Simulation summary

Formula & Symmetry & System & Theory & Remark & Result \\
\hline
monoclinic BSiGeP & Cc & - & DFT-PBEsol & - & bulk modulus 115 GPa \\
orthorhombic Li2Pb & Cmcm & - & DFT-r2SCAN & - & density 6.005 g/cm³; mean distance to the nearest neighbour 2.946 Å; lattice constant a 3.129 Å; lattice constant b 16.03 Å; lattice constant c 4.875 Å; mean distance from the Li site to its first shell of neighbours 3.163 Å \\
SnC & P42/mnm & - & DFT-PBEsol & - & volume 16.8 Å³ per atom \\
orthorhombic cadmium zirconate & Pnma & - & evGW@r²SCAN & - & calculated band gap 4.21 eV \\
orthorhombic YZnNiGe2 & F222 & - & BEEF-vdW & - & density of states within about 0.4 eV of the Fermi level 0.266 states/eV per atom \\
trigonal CdGeTeO6 & P312 & - & DFT-HSE06 & - & calculated band gap 3.77 eV \\
tetragonal RbNaGa2Si2 & P4mm & - & PET-OMat-S (machine-learned potential) & - & shear modulus (Hill average) 8.88 GPa; Young's modulus (Hill average) 22.14 GPa; elastic constant C11 36.61 GPa; elastic constant C12 15.34 GPa; elastic constant C13 6.24 GPa; elastic constant C33 16.51 GPa \\
tetragonal Sr2CaAl & P4mm & - & PBEsol+D3(BJ) & - & density of states within about 0.2 eV of the Fermi level 1.049 states/eV per atom; mean Fermi velocity 2.958 10⁵ m/s \\
trigonal SnGe7 & P3m1 & - & DFT-PBEsol & - & volume 24.2 Å³ per atom \\
tetragonal BeMgZn2S4 & P-42m & -1% (100) biaxial strain & DFT-r2SCAN & - & calculated smallest direct gap 3.527 eV \\
InGa2As2Sb & Cm & - & DFT-HSE06 & - & calculated band gap 0.59 eV \\
tetragonal CdCoOS & P4/nmm & - & DFT-r2SCAN & doubtful: the run may have ended in a false, metastable or unconverged electronic or spin state; without LO-TO splitting & highest zone-center phonon 608 cm⁻¹ \\
rhombohedral TlGaF6 & R-3 & - & DFT-PBEsol & - & volume 13.7 Å³ per atom \\
monoclinic CuAg2C3N3Se3 & Cm & - & r²SCAN+D4 & - & hole mass (harmonic mean over directions) 0.596 m_e \\
trigonal Cs2La2SSe3 & P3m1 & -0.75% (0001) biaxial strain & rMS-RPBEl & - & energy relative to the unstrained cell 0.992 meV/atom; mean in-plane stress, positive in tension -0.515 GPa \\
LiBrF4 & I-4 & - & PET-MAD-S 1.6 (machine-learned potential) & - & volume 14.8 Å³ per atom \\